Computed values

| crystal | space group | case | functional | energy relative to the unstrained cell [meV/atom] | mean in-plane stress, positive in tension [GPa] |
|---|---|---|---|---|---|
| Ni3Fe | R-3m | under biaxial strain of +1.5% in the (0001) plane | EAM (force field) | 5.374 | 5.046 |